First-principles data

SOGGA gives the (100) surface of Sr3Ga4 (Immm) (10.7 Å film) (remark: doubtful: it includes the strain energy of another functional's geometry) a specific surface energy of 0.88 J m⁻².

DFT-HSE06 gives a (110)-oriented RhCo4Ga5 surface (P4/mmm) (d_slab = 6.1 Å) (remark: doubtful: it includes the strain energy of another functional's geometry) a specific surface energy of 1.05 J m⁻².

DFT (LDA) predicts that the (010) surface plane of silver aluminium sulfide (AgAlS2) (Pna2_1) (d_slab = 15.7 Å) (remark: doubtful: it includes the strain energy of another functional's geometry) has a specific surface energy of 0.59 J m⁻².

DFT-r2SCAN gives a (100)-oriented LaNi2SbN surface (Cmcm) (d_slab = 3.8 Å) a specific surface energy of 1.07 J m⁻².